Calculated properties

| formula | system | method | remark | Al 2p3/2 BE (vs. E_vac of the adsorbate-free surface, one-point calibration to experiment) [eV] |
|---|---|---|---|---|
| pristine α-Al2O3(0001) | surface Al atom (bonded to 3 O, and to C of the adsorbate; 0.6 Å above the adsorbate-free surface's top heavy atom) beside reacted ZnMe2 (split into CH3Zn (on O) and CH3 (on Al)), coverage 0.73 per nm² | r²SCAN ΔSCF on r²SCAN+rVV10 geometries | its lab check passed, but had no case like this; its calibration, in a metal, may not carry over; other products may be lower | 77.30 |